DFT results

WC run on Ge2BiSbS5 (Cm) (remark: doubtful: it includes the strain energy of another functional's geometry) finished: energy of mixing from Ge2Bi2S5 and Ge2Sb2S5 in the Cm structure = 1.468 meV/atom